According to PBEsol, a zinc atom occupying a copper lattice site in CuInO2 (C2/m) (under +0.75% of biaxial strain in the (11-20) plane, 1 in 9) has a calculated largest gap near EF of 0.209 eV and a calculated gap between the highest occupied and lowest unoccupied levels of 0.000 eV.